Calculated properties

Within rev-vdW-DF2, MnTiO2Br2 (Pmm2) (+2% axial strain along [100] at fixed cross-section) is found to have a largest local magnetic moment (spin contribution) of 4.314 Bohr magnetons, a strain energy of 2.832 meV atom⁻¹ and a σ_uniaxial (tensile > 0) of 2.564 GPa.
Within rev-vdW-DF2, TaSnS2Se2 (P3m1) is found to have a ρ of 6.420 g/cm³, an average nearest-neighbor distance ⟨d_NN⟩ of 2.580 Å, a cell parameter a of 3.597 Å, a cell length c of 12.04 Å and an average distance from the Ta site to its 6 nearest neighbors of 2.573 Å.
Within DFT-PBE, Mg2PBr (R-3m) is found to have a cell parameter a of 3.936 Å, a cell length c of 19.55 Å, a ρ of 3.029 g/cm³ and an average nearest-neighbor distance ⟨d_NN⟩ of 2.694 Å.
CdB2HfO6 (R-3) was studied in DFT-PBEsol, where its calculated minimum vertical band gap equals 4.512 eV.
Cu2GeP2Cl2 (Fmm2) was studied in DFT-HSE06, where its calculated band gap E_g equals 0.00 eV.
NiPt (P2) (-1.6% uniaxial deformation along [001]) was studied in DFT-PBE, where its longest Ni bond length in the first coordination shell equals 2.791 Å and its mean transverse strain ε_trans equals 0.509 %.
Within DFT-PBEsol, bismuth scandate (BiScO3) (R3c) (same cell size and shape as BiFeO3) is found to have a calculated band gap E_g of 2.98 eV.
gallium antimonide (GaSb) (Pmmn) was studied in MACE-MPA-0 (machine-learned potential), where its enthalpy of formation equals 0.02 eV/atom. In experiments on GaSb (ZnS type, F-43m), the formation enthalpy is -41.7 kJ/mol (298 K).
Within DFT-PBEsol, AgCuNiIn (F-43m) (remark: without LO-TO splitting) is found to have a top zone-centre optical mode of 205 cm^-1.
Within PBE+D3(BJ), Au3Ag4In5 (P3m1) (+0.5% (0001) biaxial strain) is found to have a V/N of 20.3 Å³/atom.
β-tin (I41/amd) (-0.8% uniaxial deformation along [110]) was studied in GFN1-xTB (tight binding) (remark: without LO-TO splitting), where its top zone-centre optical mode equals 210 cm^-1. Experimentally, unstrained Sn (β-Sn, I41/amd) has a highest zone-centre phonon of 132.5 cm⁻¹ (Γ5 mode, neutron scattering).
Within DFT-PBEsol, Y2InGaO6 (P-6m2) (+2% (0001) biaxial strain) is found to have an ε_zz (z normal to the (0001) plane) of -2.283 %.
In5NAs4 (R3m) was studied in LAK, where its D(E) averaged from about 0.2 eV below to about 0.2 eV above E_F equals 0.057 states/eV per atom.
LuLaCrGa6 (F-43m) was studied in DFT-PBE, where its enthalpy of formation equals -0.43 eV/atom.
Within rev-vdW-DF2, rubidium hydride (RbH) (Fm-3m) (same cell size and shape as KH) is found to have a Hill shear modulus of 12.15 GPa, a Young's modulus E in the Hill approximation of 31.13 GPa, a c11 of 57.58 GPa, a c12 of 6.71 GPa and a c44 of 7.04 GPa.
Within DFT-PBEsol, SrAlP (P4/nmm) is found to have a lowest zone-center optical phonon frequency (negative if imaginary) of -46.13 cm^-1.
Within DFT-PBEsol, Cu2ScAlO4 (P2/m) is found to have a Hill shear modulus of 60.35 GPa, a Young's modulus E in the Hill approximation of 161.1 GPa, a Poisson's ratio (Hill) of 0.335, a longitudinal wave velocity of the polycrystalline aggregate of 7.073 km/s and an aggregate shear-wave velocity V_S of 3.527 km/s.
ReO3-type tungsten trioxide was studied in DFT-PBE (remark: doubtful), where its hole eff. mass (directional harmonic avg.) equals 1.735 mₑ.
LiScCoH5 (P4/nmm) (+3% (001) biaxial strain) was studied in DFT-HSE06 (remark: doubtful: the step to a band edge, which was taken from another method's bands, may not hold here), where its calculated band gap E_g equals 1.21 eV.
Mg7SeSTe5 (Cm) was studied in SCAN, where its calculated band gap E_g equals 2.65 eV.
Fe2Co6NiSi3 (I4/mmm) was studied in MACE-MPA-0 (machine-learned potential), where its enthalpy of formation equals -0.34 eV/atom.
Within DFT-PBEsol, Ni2AsBr (P-6m2) is found to have a V/N of 15.7 Å³/atom.
Within LAK, In4Ga2P3Sb3 (Cm) (-1.6% biaxial strain in the (001) plane) (remark: doubtful: the gap is so narrow that the bands may be crossed or inverted) is found to have a calculated band gap E_g of 0.13 eV.
Within LAK, CoFe2O4 (Fd-3m) (remark: doubtful: the cell isn't fully relaxed) is found to have a V/N of 11.0 Å³/atom.
hcp iron (P63/mmc) was studied in DFT-PBEsol (remark: without LO-TO splitting), where its top zone-centre optical mode equals 342 cm^-1.
Within DFT-PBE, monoclinic Ba2BiTaO6 is found to have a structural energy difference relative to the R-3 form of -0.44 meV atom⁻¹.
WP2 (C2/m) (+6.75% shear strain between [010] and [001]) was studied in PET-OMat-S (machine-learned potential), where its strain energy equals 16.88 meV atom⁻¹ and its tangential stress equals 5.376 GPa.
SnSi3CGe3 (Cm) was studied in DFT-PBEsol, where its V/N equals 19.7 Å³/atom.
Within DFT-PBEsol, InGa2ScN4 (P-42m) is found to have a bulk modulus B of 160 GPa.
CdAl4O7 (C2/c) (+2.4% uniaxial strain along [100], other dimensions held) was studied in DFT-r2SCAN, where its strain energy equals 4.005 meV atom⁻¹ and its σ_uniaxial (tensile > 0) equals 4.742 GPa.
Within DFT-PBEsol, Mg3CdZn2Se6 (P3m1) is found to have a ρ of 4.336 g/cm³, an average nearest-neighbor distance ⟨d_NN⟩ of 2.511 Å, a cell parameter a of 4.140 Å, a cell length c of 20.38 Å and an average distance from the Se site to its 4 nearest neighbors of 2.541 Å.
Li12CrMoN8 (P-4m2) was studied in PET-OMat-S (machine-learned potential), where its Hill shear modulus equals 69.10 GPa, its Young's modulus E in the Hill approximation equals 162.4 GPa, its c11 equals 185.4 GPa, its c12 equals 48.44 GPa, its c13 equals 32.65 GPa and its c33 equals 156.9 GPa.